1. cubic AlRh [Pm-3m], random substitution of aluminum by copper, c = 2.8/100 per lattice site, or 6% relative to Al sites only: DFT-PBEsol typical nearest-neighbour Cu–Cu separation 4.36 Å, typical shortest Cu–Al distance for each Cu atom 2.92 Å, typical shortest Cu–Rh distance for each Cu atom 2.58 Å, typical nearest-neighbour Al–Al separation 2.96 Å, typical shortest Al–Rh distance for each Al atom 2.55 Å, typical nearest-neighbour Rh–Rh separation 2.95 Å
2. CuAl2 [I4/mcm], randomly placed Al vacancies, 11.9 per 100 lattice sites, or 18% of the Al sites: DFT-PBEsol (remark: the lattice partly rebuilt itself on relaxing; a cell changed shape, which a film might not allow) typical nearest-neighbour Cu–Cu separation 2.44 Å, typical shortest Cu–Al distance for each Cu atom 2.47 Å, typical nearest-neighbour Al–Al separation 2.69 Å
3. amorphous Cu50Si50, melt-quenched: DFT-PBEsol (remark: a learned potential made the glass) typical distance from each Cu atom to its closest Cu neighbor 2.47 Å, typical Cu→Si NN distance 2.36 Å, typical distance from each Si atom to its closest Si neighbor 2.37 Å
4. cubic AlRu [Pm-3m], random substitution of ruthenium by copper, c = 2.8/100 per lattice site, or 6% relative to Ru sites only: DFT-PBEsol typical nearest-neighbour Cu–Cu separation 4.65 Å, typical shortest Cu–Ru distance for each Cu atom 2.90 Å, typical shortest Cu–Al distance for each Cu atom 2.61 Å, typical nearest-neighbour Ru–Ru separation 2.96 Å, typical shortest Ru–Al distance for each Ru atom 2.55 Å, typical nearest-neighbour Al–Al separation 2.93 Å
5. monoclinic AlCu [C2/m], randomly located copper vacancy defects (V_Cu), c = 12.0/100 per lattice site, or 24% relative to Cu sites only: DFT-PBEsol typical nearest-neighbour Cu–Cu separation 2.49 Å, typical shortest Cu–Al distance for each Cu atom 2.43 Å, typical nearest-neighbour Al–Al separation 2.77 Å